Formula & System & Method & Remark & Result \\
\hline
free-standing rs-MgO(210) (bulk space group Fm-3m, thickness of 26 cation layers) & bare & one-shot HSE06 on r²SCAN+rVV10 orbitals and geometries & not checked against measurements; the k-mesh can miss a band edge & mean IE of the two faces 6.41 eV; electron affinity referenced to the mean vacuum level of the two surfaces 1.63 eV; computed energy band gap (counting any surface states) 4.78 eV \\
reaction Ni(CH2CHCH2)(Cp)* → Ni(Cp)* + CH2CHCH2* on Ni(111) & - & harmonic transition-state theory on rev-vdW-DF2 & this method missed its lab check on barriers; the path may rise further; only an estimate, as no saddle converged & log₁₀ of the forward rate constant k_f (s⁻¹) at 200 °C 5.6; log₁₀ of the forward rate constant k_f (s⁻¹) at 300 °C 6.7; log₁₀ of the forward rate constant k_f (s⁻¹) at 400 °C 7.5; base-10 logarithm of the per-site reverse rate constant in s⁻¹ at 300 °C and unit coverages -6.5; log10 of the reaction probability per incident gas molecule at 300 °C -0.8 \\
the reaction Al(N(CH3)2)F* → AlF* + N(CH3)2* on Al-terminated Al3Ti(110) & - & r²SCAN+rVV10//rev-vdW-DF2 & this method puts whole depositions too far uphill & energy change of the surface reaction, each species adsorbed on its own 0.46 eV \\
SiFI3 adsorbed on Si-terminated C49-TiSi2(021) (axes a < c < b) & - & r²SCAN+rVV10//rev-vdW-DF2 & the same calculation in rev-vdW-DF2 missed its lab check; some starts fell apart, so it may be short-lived & adsorbate binding energy (negative = attractive) -0.58 eV; reaction energy of formation from gaseous HF, SiH4, HI and H2 -3.90 eV \\